Computed values

With HSE06 ΔSCF on r2SCAN geometries, we obtain for an O atom (of a hydroxyl; neighbours Ga at 1.97 Å (which has 4 O), In at 2.16 Å (5 O), Zn at 2.35 Å (5 O); H at 0.994 Å; 0.99 Å from the defect) at interstitial H (charge +1; as a hydroxyl; nearest metals Ga at 2.3 Å, In at 2.5 Å, Ga at 2.8 Å, In at 2.9 Å and Zn at 3.0 Å) in amorphous multicomponent oxide with In, Ga and Zn cations in a mole ratio of 5:1:3 (remark: a learned potential made the glass; includes a lasting rearrangement of the glass; without the cell's charged background, about 0.2 eV higher per unit of positive charge) an O 1s core-level shift (CLS) from the mean O binding energy in the pristine film of 1.78 eV.

With LAK ΔSCF on r2SCAN geometries, we obtain for a random atom in amorphous ternary oxide containing gallium and zinc in a mole ratio of 1 to 2 (no defects) (remark: not checked against measurements; a learned potential made the glass) a ΔBE(O 1s) relative to the O mean in the defect-free film (max of 56 sites) of 1.08 eV, a site-to-site variation (1σ) in the O 1s core-level shift across 56 sites of 0.42 eV, an O 1s core-level shift (CLS) from the mean O 1s binding energy of the defect-free film, averaged over the 12 sites with 2 Ga and 1 Zn nearest neighbours of 0.10 eV, an O 1s core-level shift (CLS) from the mean O 1s binding energy of the defect-free film, averaged over the 5 sites with 2 Ga and 2 Zn nearest neighbours of 0.29 eV, an O 1s core-level shift (CLS) from the mean O 1s binding energy of the defect-free film, averaged over the 11 sites with 1 Ga and 2 Zn nearest neighbours of -0.33 eV and an O 1s core-level shift (CLS) from the mean O 1s binding energy of the defect-free film, averaged over the 18 sites with 1 Ga and 3 Zn nearest neighbours of 0.14 eV.

With r2SCAN ΔSCF on HSE06 geometries, we obtain for an O atom (bonded to 1 H at 0.96 Å and 3 Ga at 1.98 to 2.14 Å; bonded to the added H; 1.3 Å into the β-Ga2O3 from the interface) at interstitial H (charge +1; 0.3 Å into the β-Ga2O3 from the interface) in a stack of β-phase Ga2O3(-201) with an amorphous SiO2 overlayer (remark: atoms' shifts narrowly missed their lab check; one small model of the interface; a lower structure may be missing) an O 1s core-level binding-energy shift vs. the mean line in undefected β-Ga2O3 of 2.17 eV.

Calculations on an O atom (bonded to 1 Ga at 1.94 Å and 3 Zn at 1.98 to 2.09 Å; 2.9 Å from the defect's centre; 2.2 Å into the amorphous InGaZnO4 from the interface) at interstitial O (charge -2; 1.8 Å into the amorphous InGaZnO4 from the interface) in a stack of a-SiO2/a-InGaZnO4 stack with HSE06 ΔSCF (remark: atoms' shifts narrowly missed their lab check; one small model of the interface; includes a wider rearrangement of the stack) yield a XPS binding-energy shift of O 1s from the same atom's defect-free value of -0.53 eV.

Calculations on the O atom (of those within 4 Å) whose 1s level changes most at an O vacancy (charge +2) in amorphous In-Ga-Zn oxide (In:Ga:Zn = 2:1:3) with LAK ΔSCF on r2SCAN geometries (remark: not checked against measurements; a learned potential made the glass; without the cell's charged background, about 0.2 eV higher per unit of positive charge; some sites include a lasting rearrangement of the glass) yield a ΔEB(O 1s) relative to the O average in the defect-free film (mean of 30 sites) of 0.35 eV, a shift in O 1s core-electron binding energy (ΔCEBE) from the O average of the film without defects, minimum of 30 sites of -0.61 eV, a ΔBE(O 1s) relative to the O mean in the defect-free film (max of 30 sites) of 1.22 eV, an O 1s core-level shift (CLS) from the mean O 1s binding energy of the defect-free film, averaged over the 3 sites with 3 In and 1 Zn nearest neighbours of 0.27 eV, an O 1s ⟨ΔEb⟩ over the 5 sites with bonds to 1 In, 1 Ga and 2 Zn (zero at the mean O binding energy of the film without defects) of 0.59 eV and an O 1s core-level shift (CLS) from the mean O 1s binding energy of the defect-free film, averaged over the 7 sites with 1 In and 3 Zn nearest neighbours of 0.17 eV.

With r2SCAN ΔSCF, we obtain for an O atom (neighbours In at 2.00 Å (which has 4 O), In at 2.13 Å (6 O), In at 2.14 Å (6 O); 2.74 Å from the defect) at an O vacancy (charge +2; the missing O was bonded to 4 In; nearest metals In at 2.3 Å, In at 2.5 Å, In at 2.5 Å, In at 2.7 Å and In at 3.7 Å) in amorphous In2O3 (a-In2O3) (remark: not checked against measurements; a learned potential made the glass; without the cell's charged background, about 0.2 eV higher per unit of positive charge) an O 1s core-level shift (CLS) from the mean O binding energy in the pristine film of 0.28 eV.

Calculations on an O atom (in C5H7O2; bonded to C, and to Si of the surface; one of 2 alike) of reacted acetylacetone (enol) (split into C5H7O2 (on Si) and H (on N)) on β-Si3N4 (10-10) surface without adsorbates (at a coverage of 0.76/nm²) with r2SCAN ΔSCF on r2SCAN+rVV10 geometries (remark: not checked against measurements; other products may be lower; less sure, as electrons probably drifted into a level that the hole pulls down) yield a shift in oxygen 1s binding energy from that of oxygen bonded to carbon in acetylacetone vapor of 1.87 eV and an O 1s final-state (relaxation) shift relative to O bonded to C in gas-phase acacH of -1.14 eV.

Calculations on an O atom (of a hydroxyl; neighbours Ga at 2.03 Å (which has 5 O), Ga at 2.05 Å (6 O), Ga at 2.28 Å (6 O); H at 0.978 Å; 0.98 Å from the defect) at interstitial H (charge +1; as a hydroxyl; nearest metals Ga at 2.4 Å, Ga at 2.5 Å, In at 2.7 Å, Ga at 2.9 Å and Ga at 3.0 Å) in amorphous multicomponent oxide with In, Ga and Zn cations in a mole ratio of 2:3:1 with r2SCAN ΔSCF (remark: a learned potential made the glass; without the cell's charged background, about 0.2 eV higher per unit of positive charge) yield an O 1s core-level shift (CLS) from the mean O binding energy in the pristine film of 1.30 eV.

Calculations on an O atom (of a hydroxyl; neighbours Ga at 1.92 Å (which has 5 O), In at 2.10 Å (5 O); H at 0.971 Å; 0.97 Å from the defect) at interstitial H (charge +1; as a hydroxyl; nearest metals Ga at 2.4 Å, In at 2.6 Å, Ga at 3.1 Å, Ga at 3.2 Å and In at 3.2 Å) in amorphous In-Ga oxide (In:Ga = 1:2) with LAK ΔSCF on r2SCAN geometries (remark: a learned potential made the glass; includes a lasting rearrangement of the glass; without the cell's charged background, about 0.2 eV higher per unit of positive charge) yield an O 1s core-level shift (CLS) from the mean O binding energy in the pristine film of 1.67 eV.

Calculations on an added O atom (bonded to 1 O at 1.45 Å, 1 Ga at 1.87 Å and 1 In at 2.29 Å; 5.3 Å into the amorphous InGaZnO4 from the interface) at interstitial O (charge 0; 5.3 Å into the amorphous InGaZnO4 from the interface) in a stack of a-Al2O3/a-InGaZnO4 stack with HSE06 ΔSCF (remark: atoms' shifts narrowly missed their lab check; one small model of the interface; includes a wider rearrangement of the stack) yield a ΔEB(O 1s) referenced to the average line position inside the a-InGaZnO4 layer without the defect of 1.74 eV.

Calculations on an O atom (bonded to Ru, and to Al of the surface) of intact adsorbed RuO4 on amorphous Al2O3 with 7.2 F per nm² (coverage 0.90 per nm²) with PBEsol ΔSCF on r2SCAN+rVV10 geometries (remark: not checked against measurements; one small patch, and a learned potential made the glass; the surface is metastable, as it has a lower form; less sure, as electrons probably drifted into a level that the hole pulls down) yield an O 1s core-electron binding energy shift (ΔCEBE) relative to O bound to Ru in an isolated RuO4 molecule of -0.35 eV.

Calculations on an O atom (of a hydroxyl; neighbours In at 2.14 Å (which has 5 O), In at 2.20 Å (6 O); H at 0.977 Å; 0.98 Å from the defect) at interstitial H (charge +1; as a hydroxyl; nearest metals In at 2.6 Å, Ga at 2.7 Å, In at 2.7 Å, In at 3.3 Å and In at 3.4 Å) in amorphous In-Ga-Zn oxide (In:Ga:Zn = 10:1:1) with LAK ΔSCF on r2SCAN geometries (remark: a learned potential made the glass; includes a lasting rearrangement of the glass; without the cell's charged background, about 0.2 eV higher per unit of positive charge) yield an O 1s core-level shift (CLS) from the mean O binding energy in the pristine film of 1.68 eV.